CTe2 [Pbcn], 1 GPa by HSE06+D3 → volume 32.4 A^3/atom
SnWSSe3 [Pm] by rVV10 → volume 24.9 A^3/atom